{"compound": "Sr2H2ClBr", "space_group": "P4mm", "system": "at 16 GPa", "method": "HSE06@PBE", "calculated band gap [eV]": 3.94}
{"compound": "Ti3Nb3C4", "space_group": "P3m1", "method": "DFT (LDA)", "V/N [A^3/atom]": 12.2}
{"compound": "1T-manganese ditelluride", "method": "DFT-HSE06", "calculated band gap [eV]": 0.00}
{"compound": "Y2Sc2BN5", "space_group": "I4/mmm", "method": "PET-OMAD-S (machine-learned potential)", "c11 [GPa]": 275.2, "c12 [GPa]": 57.88, "c13 [GPa]": 78.72, "c33 [GPa]": 405.6, "c44 [GPa]": -10.71}